unsupported (0001) slab of corundum-type α-Al2O3 (space group R-3c) containing 7 cation layers, indexed on a 4.8 × 4.8 × 13.0 Å cell, 2×2 cell, bare, doped with 1 In for Al per 78 Å² cell, dopants in the second cation layer by one-shot HSE06 on r²SCAN+rVV10 orbitals and geometries (remark: not checked against measurements) => solution energy (taking up bixbyite In2O3 and giving off corundum) 1.278 eV per In
substrate-free film of 6 cation layers cut parallel to (10-10) from a wurtzite-type AlN crystal (P63mc), 3×2 cell, bare, doped with 1 In for Al per 92 Å² cell, dopants in the second cation layer by LDA on r²SCAN+rVV10 geometries (remark: not checked against measurements) => solution energy (taking up wurtzite InN and giving off wurtzite AlN) 0.364 eV per In, change on doping in the vacuum-level step (face near the dopants minus far face) -0.07 eV